DFT (r2SCAN) run on Mg9PdSi10P20 (space group #82), neutral vacancy on the Mg sublattice finished: ΔM_tot per vacancy = 0.00 μ_B
DFT (r2SCAN) run on TaW7C8 (space group P-6m2), neutral C vacancy finished: ΔM_tot per vacancy = 0.00 μ_B
DFT (r2SCAN) run on layered LiCrO2 (space group #166), neutral vacancy on the O sublattice finished: ΔM_tot per vacancy = 0.00 μ_B
DFT (r2SCAN) run on NaSr5Mn6O18 (space group #173), neutral vacancy on the O sublattice finished: ΔM_tot per vacancy = 0.00 μ_B
r2SCAN+rVV10 run on Tl2Ag2HfTe4 (space group #132), neutral vacancy on the Ag sublattice finished: ΔM_tot per vacancy = 0.00 μ_B
DFT (r2SCAN) run on Li2Mg2HfO5 (space group #12), neutral vacancy on the O sublattice finished: ΔM_tot per vacancy = 0.00 μ_B
r2SCAN+rVV10 run on Ca4Cd2As2Te3 (space group P-3m1), neutral Te vacancy finished: ΔM_tot per vacancy = 0.00 μ_B
r2SCAN+U run on KNiH9C2O10 (space group #2), neutral vacancy on the O sublattice finished: ΔM_tot per vacancy = 0.00 μ_B